Q: What does HSE06 (relaxed in HSE06) give for a-InGaZnO (In:Ga:Zn = 1:2:1) with one O atom replaced by F (O site originally coordinated by Ga (1.86 Å) and two In (2.06 and 2.16 Å)) (remark: a learned potential made the glass; not checked against measurements; one site in one model; may include the glass's own relaxation; the ion has left its site, so it's more like an interstitial near a neutral vacancy)?
A: The transition level ε(-/+) measured down from the CBM is -0.20 eV.

Q: What does HSE06 give for N on O's site in amorphous InGaZnO4 of low density (5.53 g/cm³) (at an O site originally bonded to Zn at 1.84 Å, Zn at 1.87 Å, In at 2.11 Å) (remark: a learned potential made the glass; not checked against measurements, and a related check on crystals missed; a single hole may be bound too weakly; one site in one model; may include the glass's own relaxation)?
A: The transition level ε(0/+) measured down from the CBM is 0.68 eV, the transition level ε(-/0) measured down from the CBM is 0.71 eV, the transition level ε(0/+) measured from the VBM is 1.93 eV and the transition level ε(-/0) measured from the VBM is 1.90 eV.

Q: What does DD-PBE0 give for N occupying the oxygen site in a-Ga2O3 (Ga–O bond distances of 1.85, 1.85 and 1.96 Å at this oxygen site before the defect is introduced) (remark: a learned potential made the glass; not checked against measurements, and a related check on crystals missed; a single hole may be bound too weakly; one site in one model)?
A: The transition level ε(0/+) measured down from the CBM is 2.18 eV, the transition level ε(-/0) measured down from the CBM is 1.71 eV, the transition level ε(0/+) measured from the VBM is 2.80 eV and the transition level ε(-/0) measured from the VBM is 3.27 eV.

Q: What does HISS give for F on O's site in amorphous In-Zn oxide (In:Zn = 2:1) (at an O site originally bonded to Zn at 1.89 Å, Zn at 1.98 Å, In at 2.15 Å, In at 2.18 Å) (remark: a learned potential made the glass; not checked against measurements; one site in one model)?
A: The transition level ε(-/+) measured down from the CBM is -0.96 eV.

Q: What does r2SCAN give for an O2 molecule at an interstitial site in amorphous InGaZnO with an In:Ga:Zn ratio of 10:1:1 (next to a void, where at charge 0 it settles as molecular O2 in the triplet state, one O lacking metal bonds and the other forming a 2.43 Å bond to In) (remark: a learned potential made the glass; not checked against measurements, and a related check on crystals missed; one site in one model)?
A: The transition level ε(2-/0) measured down from the CBM is 0.07 eV, the transition level ε(-/0) measured down from the CBM is 0.23 eV and the transition level ε(2-/-) measured down from the CBM is -0.09 eV.

Task: estimate the DD-PBE0 result for amorphous indium gallium oxide (1:1 In:Ga) with one O replaced by N (O site originally coordinated by Ga (1.81 Å) and two In (2.05 and 2.21 Å)) (remark: a learned potential made the glass; not checked against measurements, and a related check on crystals missed; one site in one model).
Answer: transition level ε(-/+) measured down from the CBM 1.18 eV and transition level ε(-/+) measured from the VBM 2.35 eV

Q: What does HSE06 (relaxed in HSE06) give for interstitial hydrogen in amorphous indium zinc oxide (In:Zn = 5:1) (average over sites) (remark: a learned potential made the glass; not checked against measurements; the RPA puts such levels lower in energy; some of its traps are shallow in r2SCAN, and may ionise in a larger cell)?
A: The transition level ε(-/+) measured down from the CBM is -1.10 eV and the position of the +1/-1 charge-state transition below the conduction band bottom, once each charge state has taken any downhill hop is -1.12 eV.

Q: What does HSE06 (relaxed in HSE06) give for interstitial oxygen in amorphous indium zinc oxide (In:Zn = 1:3) (at a site where it rests at charge 0 as a peroxide ion, with O bonded to Zn at 1.94 Å, In at 2.17 Å, and O bonded to Zn at 1.98 Å, In at 2.24 Å, In at 2.63 Å) (remark: a learned potential made the glass; not checked against measurements, and a related check on crystals missed; one site in one model; includes a lasting rearrangement of the glass)?
A: The transition level ε(2-/-) measured down from the CBM is 1.08 eV, the transition level ε(2-/0) measured from the VBM is 1.53 eV and the transition level ε(2-/-) measured from the VBM is 1.09 eV.

Q: What does HSE06 give for interstitial oxygen in amorphous indium gallium oxide (In:Ga = 2:1) (site relaxing to an O–O peroxide dimer in the 0 charge state, with neighbors Ga at 1.86 Å and In at 2.17 Å on one end, two In at 2.22 and 2.52 Å on the other) (remark: a learned potential made the glass; not checked against measurements, and a related check on crystals missed; a single hole may be bound too weakly; one site in one model; includes a lasting rearrangement of the glass; a lower form of another sort isn't counted)?
A: The transition level ε(-/0) measured down from the CBM is 0.31 eV, the transition level ε(2-/-) measured down from the CBM is 1.64 eV, the transition level ε(-/0) measured from the VBM is 2.01 eV and the transition level ε(2-/-) measured from the VBM is 0.68 eV.

Task: estimate the HSE06 result for a peroxy linkage formed by self-trapped holes (charge state +2) in an amorphous oxide of In and Zn in the atomic ratio 1:1 (average taken over sites lying at the VB edge EV) (remark: a learned potential made the glass; not checked against measurements, and a related check on crystals missed).
Answer: transition level ε(0/2+) measured down from the CBM 1.15 eV and transition level ε(0/2+) measured from the VBM 0.81 eV

Task: estimate the HSE06 result for Nb_B in free-standing monolayer h-BN (remark: the conduction band edge is a weakly bound state; such values missed their lab check).
Answer: transition level ε(+/2+) measured down from the CBM 6.97 eV, transition level ε(0/+) measured down from the CBM 3.82 eV and transition level ε(-/0) measured down from the CBM 0.98 eV

Q: What does DD-PBE0 give for a-In-Ga-Zn-O (In:Ga:Zn = 1:1:4) containing an H_i defect (156-atom supercell, sample 1) (remark: a learned potential made the glass; not checked against measurements)?
A: The thermodynamic transition level (+1/-1) below EC (most favorable site per charge state, only hydride configurations at q = -1) is -0.47 eV and the energy separation EC − ET for the +1/-1 transition between the lowest-energy sites of the two charge states is -0.10 eV.